compound; symmetry; system; method; result
cubic KY3F10; -; Hf_Y defect; r2SCAN with HSE06 band edges; "E_ZPL (hole capture, initial charge 0) 7.76 eV; Franck-Condon shift dFC for capture of a hole by a center of charge 0 1.73 eV; mean phonon energy ħω for hole capture at q = 0 45 meV; S (Huang–Rhys, lower bound) for h⁺ capture at q = 0 39.0; classical barrier for nonradiative hole capture in charge state 0 5.23 eV; PL peak position for radiative hole capture by the 0 charge state 6.02 eV"
wurtzite AlN; No. 186; Vac_N–H_i complex; PBE0; "(0/-) defect level above the top of the valence band 5.14 eV; (-/2-) defect level above the top of the valence band 5.65 eV"
KHfS2F; P21/m; interstitial H; r2SCAN with HSE06 band edges; "(+/-) defect level above the top of the valence band 2.42 eV; (+/-) defect level below the bottom of the conduction band 0.33 eV"
orthorhombic BiNbO4(010) slab; -; half a layer of Bi termination above O; DFT-r2SCAN; "energy separation of unfilled surface states below the conduction-band bottom 0.11 eV; direction-averaged surface stress (tensile positive) -0.4 N/m"